[SCAN] TaVO5 (Pnma) (remark: doubtful: it includes the strain energy of another functional's geometry): energy of formation = -2.84 eV per atom
[r2SCAN meta-GGA] MgAgSb (F-43m), (110) surface, 9.2 Å film: work function = 3.98 eV
[DFT (PBEsol)] In₃As₂Sb (P3m1), neutral indium-on-antimony antisite, 24-site supercell, all Δμ = 0 relative to the elemental phases (remark: doubtful): defect formation energy = 0.96 eV
[DFT (PBE)] NbMoW (P-3m1): volume = 16.5 Å³ per atom
[DFT (PBE)] beta-Ge3N4 (P63/m), Bi substituting for Ge, 1 in 12 (remark: doubtful): net spin moment of the cell = 0.500 μB, largest spin moment on one atom = 0.069 μB
[DFT (PBEsol)] YB₆ (Pm3̄m), neutral boron vacancy, 28-atom supercell: density of states within about 0.4 eV of the Fermi level = 0.154 states/eV per atom
[DFT (PBEsol)] cinnabar-type CdTe(101̄0), 5.3 Å thin film: ionization potential = 5.12 eV [experiment: CdTe (F-43m): ionisation energy 5.7 eV]
[DFT (PBEsol)] TiNbSi₄(110) (F222), 4.1 Å thin film: density of states within about 0.2 eV of the Fermi level = 0.641 states/eV per atom